Simulation summary

crystal & space group & theory & R(450 nm) [%] & R(550 nm) [%] & R(633 nm) [%] & R(650 nm) [%] \\
\hline
AlGe4Ni3Y2 & No. 115 & r2SCAN & 45 & 48 & 48 & 48 \\
AsTe5Y5 & No. 12 & r2SCAN+rVV10 & 31 & 24 & 21 & 21 \\